Computed values

We ran r2SCAN-L on Ti3NbCoAl5 (space group P4mm) (-1% uniaxial strain along [001]) and found that its density of states N(E) averaged over approximately E_F ± 0.2 eV is 0.732 states/eV per atom.